We ran PBE on KAgBrI (R3m, rhombohedral) (at 0.5 GPa) and found that its volumetric change is -2.528 %. When Cs2AuBiBr6 (P4/mmm) (at 2 GPa) is calculated with PBEsol, the volumetric change is -6.386 %. When Cu2GaAl2 (P3m1, trigonal) (at 8 GPa) is calculated with PBEsol, the volumetric change is -6.248 %. We ran r2SCAN on Pb2ZrSnO6 (P4/mmm, tetragonal) (at 4 GPa) and found that its volumetric change is -2.201 %.